First-principles data

crystal & space group & system & theory & result \\
\hline
MnMoN2 & R3m & double counting: following, kelvin: 600 & PBEsol+DMFT at 600 K & DMFT magnetic-ion character of the band-edge states (lesser of the two edge values, 0 if there is no gap or a broad band defines it) 9 % \\
Cr$_2$Si$_2$O$_7$ & C2/m & double counting: following, kelvin: 600 & PBEsol+DMFT at 600 K & DMFT magnetic-ion character of the band-edge states (lesser of the two edge values, 0 if there is no gap or a broad band defines it) 80 %; mean long-time local moment on chromium in dynamical mean-field theory 3.0 Bohr magnetons \\
Ti$_3$Na$_4$O$_6$ & R-3m & u: 5.1, double counting: fixed, kelvin: 600 & PBEsol+DMFT at 600 K with U = 5.1 eV and a fixed double counting & DMFT magnetic-ion character of the band-edge states (lesser of the two edge values, 0 if there is no gap or a broad band defines it) 0.0 % \\
NiAcO$_3$ & Pm-3m & double counting: fixed, kelvin: 600 & PBEsol+DMFT at 600 K with a fixed double counting & DMFT magnetic-ion character of the band-edge states (lesser of the two edge values, 0 if there is no gap or a broad band defines it) 0.0 % \\
1T-vanadium diiodide & - & double counting: following, kelvin: 600 & PBEsol+DMFT at 600 K & DMFT magnetic-ion character of the band-edge states (lesser of the two edge values, 0 if there is no gap or a broad band defines it) 82 % \\
B1 manganese(II) oxide & - & u: 8.0, double counting: following, kelvin: 600 & PBEsol+DMFT at 600 K with U = 8 eV & DMFT magnetic-ion character of the band-edge states (lesser of the two edge values, 0 if there is no gap or a broad band defines it) 0.0 % \\
ramsdellite manganese dioxide & Pnma & double counting: following, kelvin: 600 & PBEsol+DMFT at 600 K & DMFT magnetic-ion character of the band-edge states (lesser of the two edge values, 0 if there is no gap or a broad band defines it) 63 % \\
CuO (cupric oxide) & P4$_2$/mmc & double counting: following, kelvin: 600 & PBEsol+DMFT at 600 K & DMFT magnetic-ion character of the band-edge states (lesser of the two edge values, 0 if there is no gap or a broad band defines it) 48 % \\